(001) BaYHO2 surface in P4/mmm, no. 123 | r2SCAN meta-GGA | surface energy 0.52 J/m²
SrMg5Sn3N8 in P1, interstitial He | r2SCAN meta-GGA | change of the cell's net moment with one He atom added 0.00 μB